We ran HSE06+D3 on tetragonal CuBe2InTe4 (No. 121) and found that its enthalpy of formation is -0.35 eV/atom.
When rhombohedral Li2BiSbSe4 (No. 166) is calculated with r²SCAN+rVV10, the enthalpy of formation is -0.77 eV/atom.
When Sr2Ti2As2OF2 (I4/mmm) is calculated with DFT-r2SCAN, the enthalpy of formation is -2.64 eV/atom.
When monoclinic RbMgBO3 (No. 12) is calculated with DFT-r2SCAN, the enthalpy of formation is -2.57 eV/atom.
When W2TeSe3 (P-3m1) is calculated with r²SCAN+rVV10, the enthalpy of formation is -0.45 eV/atom.
We ran DFT-r2SCAN on Fe6AlGe (P-6m2) and found that its enthalpy of formation is -0.08 eV/atom.
We ran DFT-r2SCAN on trigonal Hf2ZrOs4Ir2Al2Si (No. 164) and found that its enthalpy of formation is -0.74 eV/atom.
We ran HSE06+D3 on tetragonal CuBe2GaTe4 (No. 82) and found that its enthalpy of formation is -0.39 eV/atom.